With DFT-r2SCAN, we obtain for Ca6ZrS8 (Fm-3m) (for T = 600 K) a phonon frequency below which 50% of the heat is carried for a grain size of 100 nm of 82 cm⁻¹ and a phonon frequency below which 90% of the heat is carried for a grain size of 100 nm of 208 cm⁻¹.

With DFT-r2SCAN, we obtain for alpha′-AlH3 (for T = 600 K) a phonon frequency below which 50% of the heat is carried for a grain size of 100 nm of 156 cm⁻¹ and a phonon frequency below which 90% of the heat is carried for a grain size of 100 nm of 287 cm⁻¹.

With DFT-r2SCAN, we obtain for barium tetragermanate-type BaSi4O9 (P321) (for T = 300 K) a phonon frequency below which 50% of the heat is carried for a grain size of 100 nm of 145 cm⁻¹ and a phonon frequency below which 90% of the heat is carried for a grain size of 100 nm of 442 cm⁻¹.

With DFT-r2SCAN, we obtain for Ba2MgSi2O7 (P-421m) (at 600 K) a phonon frequency below which 50% of the heat is carried for a grain size of 100 nm of 58 cm⁻¹ and a phonon frequency below which 90% of the heat is carried for a grain size of 100 nm of 478 cm⁻¹.

Calculations on BiCu2O2(AsO4) (Pnma) (for T = 600 K) with DFT-r2SCAN yield a phonon frequency below which 50% of the heat is carried for a grain size of 100 nm of 68 cm⁻¹ and a phonon frequency below which 90% of the heat is carried for a grain size of 100 nm of 416 cm⁻¹.

Calculations on Li7SbO6 (R3) (for T = 300 K) with DFT-r2SCAN yield a phonon frequency below which 50% of the heat is carried for a grain size of 100 nm of 89 cm⁻¹ and a phonon frequency below which 90% of the heat is carried for a grain size of 100 nm of 178 cm⁻¹.

Calculations on Ba2NiTe4O10Cl2 (P-1) (for T = 600 K) with r2SCAN+U yield a phonon frequency below which 50% of the heat is carried for a grain size of 100 nm of 40 cm⁻¹ and a phonon frequency below which 90% of the heat is carried for a grain size of 100 nm of 331 cm⁻¹.

Calculations on Rb2W3O9(TeO3) (P31c) (for T = 600 K) with DFT-r2SCAN yield a phonon frequency below which 50% of the heat is carried for a grain size of 100 nm of 69 cm⁻¹ and a phonon frequency below which 90% of the heat is carried for a grain size of 100 nm of 442 cm⁻¹.

Calculations on X2-Er2SiO5 (for T = 300 K) with DFT-r2SCAN yield a phonon frequency below which 50% of the heat is carried for a grain size of 100 nm of 58 cm⁻¹ and a phonon frequency below which 90% of the heat is carried for a grain size of 100 nm of 186 cm⁻¹.

Calculations on In2RhS4 (Imma) (at 300 K) with DFT-r2SCAN yield a phonon frequency below which 50% of the heat is carried for a grain size of 100 nm of 54 cm⁻¹ and a phonon frequency below which 90% of the heat is carried for a grain size of 100 nm of 151 cm⁻¹.

Calculations on K2Mg(CO3)2 (R-3m) (for T = 300 K) with DFT-r2SCAN yield a phonon frequency below which 50% of the heat is carried for a grain size of 100 nm of 83 cm⁻¹ and a phonon frequency below which 90% of the heat is carried for a grain size of 100 nm of 221 cm⁻¹.

With DFT-r2SCAN, we obtain for MgIn2O4 (P4122) (for T = 300 K) a phonon frequency below which 50% of the heat is carried for a grain size of 100 nm of 72 cm⁻¹ and a phonon frequency below which 90% of the heat is carried for a grain size of 100 nm of 160 cm⁻¹.